DFT results

## Ge4Si5C3 (space group P3m1), +0.8% biaxial strain in the (0001) plane
GFN1-xTB (tight binding) results
atomic volume: 17.5 Å³/atom